Calculated properties

formula & symmetry & system & method & result \\
\hline
NbCoNiSi$_{2}$ & I$\bar{4}$m2 & - & WC & DOS within ~0.2 eV of E$_{F}$ 0.730 states/eV per atom; spin polarization near the Fermi level 9.31 %; highest spin magnetic moment among all atomic sites 0.190 μB \\
WMo2Ru2 & Fmm2 & - & AM05 & DOS within ~0.4 eV of E$_{F}$ 0.957 states/eV per atom \\
ZrNbSi$_{2}$ & P2$_{1}$/m & - & DFT (r2SCAN) & average of the 7 shortest interatomic distances from the Nb site 2.701 Å \\
Ta$_{3}$Zr$_{3}$CN$_{2}$ & P3m1 & lattice fixed to that of Ta$_{3}$Nb$_{3}$CN$_{2}$ & DFT-PBEsol & calculated bandgap 0.00 eV \\
CaHfSb & P4/nmm & - & PET-OMAD-S (machine-learned potential) & lowest optical phonon frequency at Γ (imaginary shown as negative) 88.80 cm^-1 \\
Zr$_{3}$TiN & Pm$\bar{3}$m & - & HSEsol+SOC & ν$_{VRH}$ 0.251; polycrystalline longitudinal elastic wave velocity v$_{l}$ 6.665 km/s; transverse elastic wave velocity in the polycrystal 3.842 km/s; Debye temperature (elastic) 487.9 K \\
RbScPH & P63mc & - & PET-OMAD-S+D3(BJ) (machine-learned potential) & lowest optical phonon frequency at Γ (imaginary shown as negative) 57.15 cm^-1 \\
CaZrO$_{3}$ & R3c & - & MS-B86bl & hole effective mass (harmonic mean over directions) 2.489 m0 \\